cubic TiAuAl intermetallic [F-43m], (110) surface plane, 12.8 Å thick film
functional: DFT (r2SCAN)
E_vac − EF: 4.18 eV

wolframite-type ScTaO4, vanadium incorporated on the Sc sublattice, on 1 of 4 sublattice sites
functional: DFT (r2SCAN)
calculated gap between the highest occupied and lowest unoccupied levels: 0.979 eV

orthorhombic Cr3Co intermetallic [Immm]
functional: PBEsol+DMFT
largest screened d-shell local moment in the paramagnetic phase: 0.618 μ_B
max. instantaneous d moment: 1.962 μ_B
quasiparticle mass enhancement: 1.715

zircon ScVO4, La incorporated on the vanadium sublattice, 25% La substitution
functional: DFT-PBEsol
net spin magnetic moment per cell: 2 μ_B
max. atomic spin moment ms: 0.720 μ_B

ScCo2NiC [P4/mmm], neutral Ni vacancy, 30-atom cell
functional: DFT (LDA)
average DOS within approximately ±0.4 eV of the Fermi level: 0.619 states/eV per atom

MoCuAl4 [P4/mmm], (101) surface, 10.1 Å film
functional: DFT-PBEsol
surface formation energy: 1.45 J/m2

tetragonal NbVAl6 intermetallic [P4/mmm]
functional: DFT (r2SCAN)
average DOS within approximately ±0.4 eV of the Fermi level: 0.196 states/eV per atom

Nb5Pd2 [I4/mmm], (100) surface, 4.9 Å film
functional: DFT (r2SCAN)
surface formation energy: 2.39 J/m2

hexagonal Ti4GaC2As [P-6m2]
functional: DFT-PBEsol
average DOS within approximately ±0.4 eV of the Fermi level: 0.480 states/eV per atom

A-type Y2O3 [P-3m1]
functional: hybrid DFT (HSE06)
length of lattice vector a: 3.645 angstrom
lattice constant c: 5.844 angstrom
density: 5.576 g/cm3
mean distance to the closest neighbouring atom: 2.264 angstrom
separation of the closest pair of atoms: 2.190 angstrom
measured: Y2O3 (cubic, Ia-3): density 5.03 g/cm³ (theoretical density)

trigonal Ra2SrPo3 (10-10) surface [P-3m1], 13.1 Å thick film
functional: DFT-PBEsol
remark: doubtful: the cell's symmetry or starting geometry may have kept it from a lower structure
surface formation energy: 0.65 J/m2

cubic BaPdGe (barium palladium germanide) [P213]
functional: r2SCAN+SOC
average DOS within approximately ±0.4 eV of the Fermi level: 0.317 states/eV per atom

ScNiSi3 [Cmmm], neutral Si vacancy (site 3 of 3), 50-atom cell
functional: GAM
average DOS within approximately ±0.4 eV of the Fermi level: 0.299 states/eV per atom

triclinic In2Al4N3P3 [P1], Sn incorporated on the In sublattice (site 1 of 2), on 1 of 4 sublattice sites
functional: MS-PBEl
average DOS within approximately ±0.4 eV of the Fermi level: 0.131 states/eV per atom

rhombohedral Na2HfI6 (sodium hafnium iodide) [R-3], sheet, layer count 3
functional: HSE06+D3
electron affinity χ: 3.79 eV

tetragonal Pd12CuSb3 (palladium copper antimonide) [P4/mmm], neutral Pd vacancy defect (site 1 of 5), supercell of 32 atoms
functional: DFT-PBEsol
average DOS within approximately ±0.4 eV of the Fermi level: 0.486 states/eV per atom

A15 Nb3Si [Pm-3n], Au substituting for Si, 1 in 8
functional: hybrid DFT (HSE06)
substitution energy E_sub: 1.24 eV

hexagonal Mg3PtGa3Ge2 (magnesium platinum gallium germanide) [P-62m], As incorporated on the Ge sublattice, 25% As substitution
functional: hybrid DFT (HSE06)
average DOS within approximately ±0.4 eV of the Fermi level: 0.145 states/eV per atom

tetragonal La4SnPb3O4 (lanthanum tin lead oxide) [I4mm]
functional: SevenNet-0 (machine-learned potential)
compression modulus: 51 GPa

In6HgTe4 [P-1], (110) surface, 4.0 Å film
functional: hybrid DFT (HSE06)
remark: doubtful: this k-mesh is coarse for a metal
electron affinity χ: 4.02 eV

monoclinic MnAu2Ag6 intermetallic [C2/m]
functional: r2SCAN+rVV10
heat of formation: -0.07 eV/atom

perovskite GdTiO3 (100) surface, 8.4 Å thick film
functional: DFT-PBEsol
remark: doubtful
E_vac − EF: 3.02 eV

Cs2AgPbCl6 [I4/m], S substituting for Cl (site 1 of 2), 1 in 18
functional: hybrid DFT (HSE06)
average DOS within approximately ±0.4 eV of the Fermi level: 0.182 states/eV per atom

tetragonal TaNb4CN4 [I4mm], neutral Nb vacancy defect (site 1 of 4), relative to the pure elements, supercell of 50 atoms
functional: DFT-PBEsol
formation energy E_f: 1.41 eV

tetragonal AuAg4 intermetallic [I4/mmm], (110) surface plane, 6.1 Å thick film
functional: DFT (r2SCAN)
mean distance to the closest neighbouring atom: 2.860 angstrom
distance between the top and bottom atomic planes of the slab: 4.073 angstrom
separation of the closest pair of atoms: 2.847 angstrom

Ag2BiO3 [Pnn2], Zn substituting for Ag (3-fold site), 1 in 8
functional: DFT (r2SCAN)
substitution energy E_sub: -1.96 eV

hcp Ni [P63/mmc], substitutional Si impurity, on 1 of 36 sublattice sites
functional: DFT (r2SCAN)
substitution energy E_sub: -1.54 eV

H-type La2Si2O7, In incorporated on the La sublattice (site 1 of 4), on 1 of 8 sublattice sites
functional: MACE-MPA-0 (machine-learned potential)
substitution energy E_sub: 6.57 eV

tetragonal Co2PtNi2Al5 intermetallic [P4mm], neutral Al vacancy defect (next to 5 Al, 4 Co and 4 Pt), supercell of 40 atoms
functional: DFT (r2SCAN)
average outward displacement of the defect's nearest neighbors: -0.036 angstrom
greatest distance moved by any host atom: 0.132 angstrom

rhombohedral Th3N4 (thorium nitride) [R-3m], neutral Th vacancy defect (6-fold site), supercell of 28 atoms
functional: DFT-PBEsol
remark: doubtful
net spin magnetic moment per cell: 0.175 μ_B
max. atomic spin moment ms: 0.018 μ_B

Ni5SiSe2, neutral Se vacancy defect in a sheet, relative to the pure elements, supercell of 32 atoms
functional: DFT-PBEsol
formation energy E_f: 2.11 eV

cubic HfAg3S4 (hafnium silver sulfide) [P-43m], Zr incorporated on the Hf sublattice, on 1 of 4 sublattice sites
functional: DFT (r2SCAN)
average DOS within approximately ±0.4 eV of the Fermi level: 0.689 states/eV per atom